Computed values

Calculations on the (100) surface of CeIr2Sn2 in P4/nmm (6.6 Å film) with PET-OMat-S (machine-learned potential) yield a surface formation energy of 0.92 J/m².
With HSE06, we obtain for the (11-20) surface of Hf2CBi in P63/mmc (5.1 Å film) an electronic density of states near the Fermi level (within about 0.2 eV) of 0.433 states/eV per atom.
Calculations on N substituting for S (next to 2 Mo and 1 W) in a sheet of WMoS₂Se₂ (sublattice concentration 1/12) with r²SCAN (remark: doubtful) yield an ionization potential of 5.08 eV.
With HSE06, we obtain for a thin (0001)-oriented layer of Pt-Ag compound Pt₃Ag₂ (~12 Å thick) (remark: doubtful) a work function Φ of 5.83 eV.
With HSE06, we obtain for a neutral O interstitial in BaCu in R-3m (28-atom cell, Ba-rich) (remark: doubtful: it includes the strain energy of another functional's geometry) an E_form of -4.41 eV.
Calculations on a neutral Sn-on-Sr antisite defect in rhombohedral strontium tin fluoride SrSnF₆ in R3̄ (32 atoms/cell) with HSE06 yield a theoretical largest energy gap near the Fermi level of 5.452 eV and a theoretical ε(lowest unoccupied) − ε(highest occupied) of 5.452 eV.
Calculations on hexagonal lanthanum palladium gallium germanide La₃PdGa₃Ge₂ in P6̄2m with AM05 yield an electronic density of states near the Fermi level (within about 0.4 eV) of 0.446 states/eV per atom.
With optB88-vdW, we obtain for tetragonal Hf-Ta-Au compound HfTaAu(1 0 0) in P4/nmm (8.6 Å slab) (remark: doubtful: it includes the strain energy of another functional's geometry) a surface formation energy of 2.28 J/m².
With PBEsol, we obtain for monoclinic Zr-Cd-Au compound Zr₂CdAu in P2₁/m a theoretical E_gap of 0.00 eV.
With mBEEF, we obtain for monoclinic RbKScSbTe₄ in P2/m a conduction-band effective mass of 0.24 m0.
Calculations on A15 V₃Si with PBEsol yield an electronic density of states near the Fermi level (within about 0.4 eV) of 1.244 states/eV per atom.
With PBEsol, we obtain for monoclinic scandium indium telluride Sc₃In₂Te₆ in C2/m a softest optical mode frequency at q = 0 (negative if unstable) of 53.48 cm^-1.